Simulation summary

formula; space group; method; 450 nm reflectance [%]; 550 nm reflectance [%]; 633 nm reflectance [%]; 650 nm reflectance [%]
Zn6MgSc; Amm2; r²SCAN; 65; 68; 68; 67
In2RuLa; Cmcm; r²SCAN; 47; 47; 48; 47
Rh2PdTe2; Ibam; r²SCAN; 53; 56; 57; 57
Pd3SrSb; Imma; r²SCAN; 49; 50; 51; 52
PdCu2SiTe4; I-42m; r²SCAN+rVV10; 28; 24; 27; 29
IrZrMgSc; F-43m; r²SCAN; 38; 40; 43; 45
NiZr6S2; P-62m; r²SCAN; 53; 57; 58; 58
ZnAu5Ca6; Immm; r²SCAN; 40; 46; 71; 74
Sn2Rh3Y; P6/mmm; r²SCAN; 52; 45; 62; 66
NpEuP2; R-3m; r²SCAN; 34; 31; 34; 35
Rh2LaGeSi; I4mm; r²SCAN; 44; 42; 48; 48
Ba7Sb3O2; I4/mmm; r²SCAN+rVV10; 31; 30; 27; 26